First-principles data

the surface step H₂* + Cl* → HCl* + H* on the mixed Co/Si-terminated CoSi(100) surface carrying 8.5 preadsorbed Cl per nm² (1.17 nm² cell) was studied in optB88-vdW//rev-vdW-DF2 (remark: the same calculation in rev-vdW-DF2 missed its lab check on clean surfaces' barriers; the barrier may be too high, as the path starts above the reactants' lowest state; the surface itself rearranges; it binds differently on the clean surface; the clean surface's value is doubtful), where its difference in gas-referenced transition-state energy between the covered and clean surfaces (covered − clean) equals 1.67 eV. Within optB88-vdW//rev-vdW-DF2, the reaction Ru(tmm)(CO)3* + O* → Ru(CH2C(CH)CH2)(CO)3* + OH* on Ru(10-15) precovered with 8.9 O per nm² (1.69 nm² cell, tmm: trimethylenemethane) (remark: the same calculation in rev-vdW-DF2 missed its lab check on clean surfaces' barriers; the layer has a lower arrangement that the search missed; the barrier may be far too high, as the path may not begin at the reactant's lowest pose; the layer rearranges into a higher form than its reference, and a lower one may exist; the search may have missed a lower arrangement of the layer; the clean surface's cell may differ in width; the clean surface's value is doubtful) is found to have a difference in gas-referenced transition-state energy between the covered and clean surfaces (covered − clean) of 2.87 eV. Within r2SCAN+rVV10//rev-vdW-DF2, the reaction N₂H₄* + Cl* → NH₂NH* + HCl* on Ir(111) precovered with 7.8 Cl per nm² (1.03 nm² cell) (remark: the same calculation in rev-vdW-DF2 missed its lab check on clean surfaces' barriers; the barrier may be too high, as the path starts above the reactants' lowest state; the layer rearranges into a higher form than its reference, and a lower one may exist; the search may have missed a lower arrangement of the layer; it binds differently on the clean surface) is found to have a difference in gas-referenced transition-state energy between the covered and clean surfaces (covered − clean) of 0.41 eV. Within RPBE//rev-vdW-DF2, the reaction Rh(EtCp)(chd)* → Rh(chd)* + (EtCp)* on Rh(211) precovered with 11.2 H per nm² (1.78 nm² cell, chd: 1,3-cyclohexadiene) (remark: the saddle has no imaginary mode on a rigid slab; an earlier saddle may be higher; it binds differently on the clean surface; the clean surface's value is doubtful) is found to have a difference in gas-referenced transition-state energy between the covered and clean surfaces (covered − clean) of 1.06 eV. TaBr* → Ta* + Br* on TaSi₂(10-12), Si termination, Cl precoverage 3.9 nm⁻² (1.53 nm² cell) was studied in rev-vdW-DF2 (remark: this method missed its lab check on clean surfaces' barriers; only an estimate, as no saddle converged), where its difference in gas-referenced transition-state energy between the covered and clean surfaces (covered − clean) equals 0.59 eV. the Al(CH₃)₃* → Al(CH₃)₂* + CH₃* step on a mixed Al/Sc-terminated Al₃Sc(111) slab carrying 4.3 co-adsorbed N(CH₃)₂ per nm² (1.16 nm² cell) was studied in rev-vdW-DF2 (remark: this method missed its lab check on clean surfaces' barriers; the saddle has no imaginary mode on a rigid slab; the layer rearranges into a higher form than its reference, and a lower one may exist; the barrier may be too low, as DFT didn't follow the whole path; it binds differently on the clean surface), where its difference in gas-referenced transition-state energy between the covered and clean surfaces (covered − clean) equals 1.22 eV. SiHCl₃* dissociation to SiHCl₂* + Cl* over Si-precovered, Si-terminated CoSi₂(111) (16.1 adatoms/nm²) (1.12 nm² cell) was studied in optB88-vdW//rev-vdW-DF2 (remark: the same calculation in rev-vdW-DF2 missed its lab check on clean surfaces' barriers; it binds differently on the clean surface), where its difference in gas-referenced transition-state energy between the covered and clean surfaces (covered − clean) equals -0.44 eV. Within RPBE//rev-vdW-DF2, the reaction Ni(dmap)2* → Ni(CH3N(CH3)CH2C(CH3)O)(dmap)* + H* on Ni/Si-terminated NiSi(111) precovered with 3.9 CH3 per nm² (1.54 nm² cell, dmap: 1-dimethylamino-2-propoxide) (remark: the barrier may be far too high, as the path may not begin at the reactant's lowest pose; the layer rearranges into a higher form than its reference, and a lower one may exist; the clean surface was searched harder than the layer; it binds differently on the clean surface) is found to have a difference in gas-referenced transition-state energy between the covered and clean surfaces (covered − clean) of 3.80 eV. the reaction W(CH₃)₆* → W(CH₃)₅* + CH₃* on Si-terminated tetragonal WSi₂(112) precovered with 14.5 Si per nm² (1.24 nm² cell) was studied in optB88-vdW//rev-vdW-DF2 (remark: the same calculation in rev-vdW-DF2 missed its lab check on clean surfaces' barriers; the search may have missed a lower arrangement of the layer; it binds differently on the clean surface), where its difference in gas-referenced transition-state energy between the covered and clean surfaces (covered − clean) equals 0.48 eV. Within rev-vdW-DF2, the reaction Al(CH3CH(CH2)CH3)3* → Al(CH3CH(CH2)CH3)2* + CH3CH(CH2)CH3* on Al/Ni-terminated NiAl(110) precovered with 1.2 iPr-dad per nm² (1.64 nm² cell, iPr-dad: 1,4-diisopropyl-1,4-diazabutadiene) (remark: this method missed its lab check on clean surfaces' barriers; it binds differently on the clean surface) is found to have a difference in gas-referenced transition-state energy between the covered and clean surfaces (covered − clean) of 0.56 eV. the reaction Ni(CO)₄* → Ni(CO)₃* + CO* on Si-terminated NiSi₂(111) precovered with 5.2 CH₃ per nm² (1.15 nm² cell) was studied in optB88-vdW//rev-vdW-DF2 (remark: the same calculation in rev-vdW-DF2 missed its lab check on clean surfaces' barriers; it binds differently on the clean surface), where its difference in gas-referenced transition-state energy between the covered and clean surfaces (covered − clean) equals 0.14 eV. the surface reaction HCHO_ads → CH₂_ads + O_ads on Mo(110) with 2.9 × 10¹⁴ cm⁻² of preadsorbed (CH₃)₃CN (1.75 nm² cell) was studied in optB88-vdW//rev-vdW-DF2 (remark: the same calculation in rev-vdW-DF2 missed its lab check on clean surfaces' barriers; the clean surface's cell may differ in width), where its difference in gas-referenced transition-state energy between the covered and clean surfaces (covered − clean) equals 0.26 eV. the reaction SiH3N(CH3)2* → N(CH3)2* + SiH3* on Si-terminated IrSi(011) (axes b < a < c) precovered with 5.1 F per nm² (1.57 nm² cell) was studied in optB88-vdW//rev-vdW-DF2 (remark: the same calculation in rev-vdW-DF2 missed its lab check on clean surfaces' barriers; the surface itself rearranges; only an estimate, as no saddle converged; the clean surface's value is doubtful), where its difference in gas-referenced transition-state energy between the covered and clean surfaces (covered − clean) equals 0.85 eV. the surface reaction SiH₃Cl* → SiH₃* + Cl* over Si-terminated NbSi₂(10-12) with a preadsorbed Cl density of 9.1 per nm² (1.53 nm² cell) was studied in optB88-vdW//rev-vdW-DF2 (remark: the same calculation in rev-vdW-DF2 missed its lab check on clean surfaces' barriers; the layer has a lower arrangement that the search missed; the barrier may be too high, as the path starts above the reactants' lowest state; the surface itself rearranges; counts from the reactant's rearranged layer; the top may be too high, as its layer is in a higher form than the reactant's; the search may have missed a lower arrangement of the layer; may include a further rebuilding of the surface; it binds differently on the clean surface), where its difference in gas-referenced transition-state energy between the covered and clean surfaces (covered − clean) equals 2.67 eV. the reaction MoO2Cl2* + Si* → MoO2Cl* + SiCl* on Si-terminated Mo3Si(110) precovered with 11.8 O per nm² (1.35 nm² cell) was studied in RPBE//rev-vdW-DF2 (remark: the layer has a lower arrangement that the search missed; the barrier may be too high, as the path starts above the reactants' lowest state; the surface itself rearranges; the layer rearranges into a higher form than its reference, and a lower one may exist), where its difference in gas-referenced transition-state energy between the covered and clean surfaces (covered − clean) equals 5.82 eV. Within r2SCAN+rVV10//rev-vdW-DF2, the reaction Pt(CH3)3(Cp)* → Pt(CH3)3* + (Cp)* on Si-terminated PtSi(011) (axes b < a < c) precovered with 5.7 I per nm² (1.58 nm² cell) (remark: the same calculation in rev-vdW-DF2 missed its lab check on clean surfaces' barriers; the surface itself rearranges; the layer rearranges into a higher form than its reference, and a lower one may exist; the clean surface's value is doubtful; it binds differently on the clean surface) is found to have a difference in gas-referenced transition-state energy between the covered and clean surfaces (covered − clean) of 1.00 eV. Within optB88-vdW//rev-vdW-DF2, the reaction AlCl3* → AlCl2* + Cl* on Al/Ir-terminated IrAl(110) precovered with 7.8 Cl per nm² (1.02 nm² cell) (remark: the same calculation in rev-vdW-DF2 missed its lab check on clean surfaces' barriers; the layer rearranges into a higher form than its reference, and a lower one may exist; only an estimate, as no saddle converged; the clean surface's value is doubtful) is found to have a difference in gas-referenced transition-state energy between the covered and clean surfaces (covered − clean) of 3.14 eV. Within optB88-vdW//rev-vdW-DF2, the reaction Cu(hfac)(vtms)* + H* → Cu(vtms)* + Hhfac* on Al-terminated θ-CuAl2(001) precovered with 13.7 H per nm² (1.83 nm² cell, Hhfac: hexafluoroacetylacetone (enol), hfac: hexafluoroacetylacetonate, vtms: vinyltrimethylsilane, SiC5H12) (remark: the same calculation in rev-vdW-DF2 missed its lab check on clean surfaces' barriers; the surface itself rearranges; the layer rearranges into a higher form than its reference, and a lower one may exist; may include a further rebuilding of the surface; it binds differently on the clean surface; the clean surface's cell may differ in width; the clean surface's value is doubtful) is found to have a difference in gas-referenced transition-state energy between the covered and clean surfaces (covered − clean) of 1.60 eV. the reaction AlI3* → AlI2* + I* on Al-terminated γ-TiAl(110) precovered with 4.4 N(CH3)2 per nm² (1.37 nm² cell) was studied in r2SCAN+rVV10//rev-vdW-DF2 (remark: the same calculation in rev-vdW-DF2 missed its lab check on clean surfaces' barriers; the saddle has no imaginary mode on a rigid slab; the layer rearranges into a higher form than its reference, and a lower one may exist; the slab's lower magnetic state isn't used; the clean surface's value is doubtful; it binds differently on the clean surface), where its difference in gas-referenced transition-state energy between the covered and clean surfaces (covered − clean) equals 2.53 eV. the Co(CO)₃(NO)* → Co(CO)₃* + NO* step on a mixed Al/Co-terminated CoAl(110) slab carrying 4.4 co-adsorbed CO per nm² (0.91 nm² cell) was studied in rev-vdW-DF2 (remark: this method missed its lab check on clean surfaces' barriers; the saddle has no imaginary mode on a rigid slab; the clean surface's value is doubtful), where its difference in gas-referenced transition-state energy between the covered and clean surfaces (covered − clean) equals 0.44 eV. Within RPBE//rev-vdW-DF2, the reaction Rh(CH2CHCH2)(CO)2* → Rh(CH2CHCH)(CO)2* + H* on Si-terminated MnP-type RhSi(011) (axes b < a < c) precovered with 20.2 Rh per nm² (1.58 nm² cell) (remark: the barrier may be too high, as the path starts above the reactants' lowest state; it binds differently on the clean surface) is found to have a difference in gas-referenced transition-state energy between the covered and clean surfaces (covered − clean) of -1.84 eV.